monoclinic Cs₄Pb₄I₃Cl₉ in Pm, +2% biaxial strain in the (100) plane by DFT (PBEsol) → m_e* 0.81 m0
rhombohedral Mg₃MoO₆ in R3 by DFT (PBEsol) → volume per atom 10.5 Å³ per atom